Calculated properties

Within rVV10, Fe3PbTe2 [P6_3/mmc, #194] (using the Fe3GeTe2 cell parameters) is found to have a net spin moment of 1.0 Bohr magnetons per atom.

HgNiC4N4S4 [I-4, #82] was studied in HSE06, where its net spin moment equals 0.1 Bohr magnetons per atom.

Sn2CoNi9 [P4/mmm, #123] was studied in PBEsol, where its net spin moment equals 0.4 Bohr magnetons per atom.

Within HSE06, PtFe2CoNi [P4mm, #99] is found to have a net spin moment of 1.9 Bohr magnetons per atom.

Within HSE06, Hf2CoAl3 [P6_3/mmc, #194] is found to have a net spin moment of 0.4 Bohr magnetons per atom.

Within PBEsol, Co5PdAl6 [Cmmm, #65] (uniaxial [010] strain of +1.5%) is found to have a net spin moment of 0.1 Bohr magnetons per atom.

Within HSE06, Sr3NiAs2O9 [P-3m1] (on the lattice of Sr3NiSb2O9) is found to have a net spin moment of 0.1 Bohr magnetons per atom.

Within PBEsol+SOC, TiFePb [P6_3/mmc, #194] (remark: not the ground state; doubtful) is found to have a net spin moment of 0.3 Bohr magnetons per atom.

MnCu2Pt2Pd4 [Imm2, #44] was studied in LDA, where its net spin moment equals 0.5 Bohr magnetons per atom.

Within r2SCAN, MnRhAsO [Pmmn] (spins parallel) is found to have a net spin moment of 1.2 Bohr magnetons per atom.

Within HSE06, Tl2MnSnTe4 [I-42m, #121] (+2% (001) biaxial strain) is found to have a net spin moment of 0.0 Bohr magnetons per atom.

Within r²SCAN+rVV10, Nb4W2CoCu [R-3m, #166] is found to have a net spin moment of 0.2 Bohr magnetons per atom.

perovskite-type Mn4C [Pm-3m] was studied in r2SCAN, where its net spin moment equals 2.5 Bohr magnetons per atom.

SnReS4 [C2/m, #12] (2 GPa) was studied in r²SCAN-L, where its net spin moment equals 0.2 Bohr magnetons per atom.

CrPd6Au2 [C2/m, #12] was studied in WC (remark: not the ground state), where its net spin moment equals 0.4 Bohr magnetons per atom.

Within OFR2, Nb2CoIrNi8 [P-4m2] is found to have a net spin moment of 0.3 Bohr magnetons per atom.

Within HISS, hcp Co [P63/mmc] (-1.6% uniaxial strain along [1-100]) is found to have a net spin moment of 1.9 Bohr magnetons per atom. Experimentally, unstrained Co (hcp, P63/mmc) has a saturation moment per atom of 1.715 μB (0 K).

RuTiTaO6 [P42nm] was studied in PBEsol+SOC, where its net spin moment equals 0.1 Bohr magnetons per atom.

Eu2CdAsSb [Cmc2_1, #36] was studied in HSE06, where its net spin moment equals 2.8 Bohr magnetons per atom.

Within HSE06, YMn3Al3GaO12 [R-3, #148] (120-degree spin ordering) is found to have a net spin moment of 0.0 Bohr magnetons per atom.

Within r2SCAN, Ti5Pb4 [I4/mmm, #139] is found to have a net spin moment of 0.1 Bohr magnetons per atom.

Within HSE06, NaMnPO5 [P-1, #2] (strained +1.5% in shear between [001] and [010]) is found to have a net spin moment of 0.0 Bohr magnetons per atom.

Co2P2O7 [C2/m] (spins 120° spiral) was studied in HSE06, where its net spin moment equals 0.0 Bohr magnetons per atom.

Ta7Co [I4/mmm, #139] was studied in r2SCAN, where its net spin moment equals 0.1 Bohr magnetons per atom.

MnFeRhGe [F-43m, #216] (-2.4% (111) biaxial strain) was studied in PBEsol, where its net spin moment equals 1.0 Bohr magnetons per atom.

Fe2AuCo2NiGa2 [P-4m2, #115] was studied in r2SCAN (remark: doubtful: it relaxed to a cell whose proportions differ from the given one's by over 8%), where its net spin moment equals 1.2 Bohr magnetons per atom.

Within PBEsol, ErScP2O8 [I-4m2, #119] is found to have a net spin moment of 0.2 Bohr magnetons per atom.

Within LDA, NiZrGeAs [P4/nmm, #129] is found to have a net spin moment of 0.0 Bohr magnetons per atom.

TaMoCo3Cu [R3m, #160] was studied in r2SCAN, where its net spin moment equals 1.1 Bohr magnetons per atom.

MnIrO4 [P21] was studied in BEEF-vdW (remark: doubtful), where its net spin moment equals 0.3 Bohr magnetons per atom.

EuCu4Sn2 [I4/mcm, #140] was studied in HISS, where its net spin moment equals 1.0 Bohr magnetons per atom.

Within r2SCAN, Fe11Si [Cmmm, #65] (ferromagnetic) is found to have a net spin moment of 2.3 Bohr magnetons per atom.